{"formula": "zinc silicon nitride", "sg": "R3m, rhombohedral", "xc": "HSE06@PBE", "calculated band gap Eg [eV]": 2.18}